Calculated properties

| crystal | symmetry | system | method | remark | total magnetization of the cell [Bohr magnetons] | largest local spin magnetic moment μ_spin [Bohr magnetons] |
|---|---|---|---|---|---|---|
| CaBiO3 | R3 | Te substituting for Bi (site 1 of 2), 1 in 6 | PBEsol | doubtful | 0.123 | 0.023 |
| rhombohedral Ba2La2CoTe2O12 | #148 | neutral Va_Te, supercell of 38 atoms | r2SCAN+rVV10 | doubtful: the run may have ended in a false, metastable or unconverged electronic or spin state | 8 | 2.860 |